DFT results

Crystal, Functional, Shear modulus (VRH average) [GPa], Young's modulus E in the Hill approximation [GPa], Relative energy vs. the Fddd polymorph [meV atom⁻¹], Poisson's ratio (Voigt–Reuss–Hill average), Longitudinal wave speed cL in a polycrystal [km s⁻¹], Polycrystalline shear wave velocity [km s⁻¹]
C49 HfSi2, MACE-MPA-0 (machine-learned potential), 111.8, 269.8, -115.5, 0.206, 6.124, 3.726